Compound; Space group; Case; Method; Remark; Result
monoclinic WGeSi(1 0 0); C2/m, no. 12; 4.1-Å-thick slab; DFT (PBEsol); -; density of states within about 0.2 eV of the Fermi energy 0.527 states/eV per atom
Re2Ni4GaAl; C2/m; (100) surface, 7.1 Å film; DFT (PBEsol); -; density of states within about 0.2 eV of the Fermi energy 1.337 states/eV per atom
monoclinic WMoGe₂Si₂; C2/m, no. 12; -; AM05; -; density of states within about 0.2 eV of the Fermi energy 0.167 states/eV per atom
orthorhombic Pd₂Pt₄Ge₃(0 1 0); Amm2, no. 38; 5.8-Å-thick slab; DFT (PBE); -; density of states within about 0.2 eV of the Fermi energy 0.499 states/eV per atom
rhombohedral Ti₄C₃N(11-20); R-3m, no. 166; 7.6-Å-thick slab; r2SCAN meta-GGA; -; density of states within about 0.2 eV of the Fermi energy 0.298 states/eV per atom
elemental ruthenium; -; (10-10) slab, approx. thickness 12 Å, Ni instead of the outermost Ru; DFT (PBEsol); -; density of states within about 0.2 eV of the Fermi energy 1.161 states/eV per atom
FeB-type HfSi; Pnma; (001) surface, 7.8 Å film; r2SCAN meta-GGA; -; density of states within about 0.2 eV of the Fermi energy 0.697 states/eV per atom
tetragonal CaPd₂Si₂(1 0 0); I4/mmm, no. 139; 4.2-Å-thick slab; DFT (PBEsol); doubtful; density of states within about 0.2 eV of the Fermi energy 0.654 states/eV per atom
TaMo3N4; P-3m1; (10-10) surface, 4.9 Å film; DFT (PBEsol); -; density of states within about 0.2 eV of the Fermi energy 0.463 states/eV per atom
rhombohedral NbSTe; R3m, no. 160; free-standing 2D crystal, 1L nanosheet; optB86b-vdW; -; density of states within about 0.2 eV of the Fermi energy 1.136 states/eV per atom
Heusler Ni₂MnIn(1 1 0); -; 6.4-Å-thick slab; DFT (PBE); -; "density of states within about 0.2 eV of the Fermi energy 0.740 states/eV per atom; spin polarization near EF -21.10 %"
hexagonal titanium(II) oxide(10-10); P-62m, no. 189; 15.6-Å-thick slab; PBE+rVV10L+U; -; density of states within about 0.2 eV of the Fermi energy 0.262 states/eV per atom
Mo4S3Te5; Pm; sheet, 1 layer; DFT-LDA; -; density of states within about 0.2 eV of the Fermi energy 0.348 states/eV per atom
dhcp aluminium(0001); P6₃/mmc, no. 194; 4.7-Å-thick slab; r2SCAN meta-GGA; doubtful; density of states within about 0.2 eV of the Fermi energy 0.453 states/eV per atom
orthorhombic Ti₂IrNiSi₂(1 0 0); Pmn2₁, no. 31; 5.6-Å-thick slab; r2SCAN meta-GGA; -; density of states within about 0.2 eV of the Fermi energy 0.943 states/eV per atom
orthorhombic Co₃Pd(1 0 0); Imm2, no. 44; 7.7-Å-thick slab; DFT (PBE); -; "density of states within about 0.2 eV of the Fermi energy 1.065 states/eV per atom; spin polarization near EF -81.09 %; highest spin magnetic moment among all atomic sites 1.991 μB"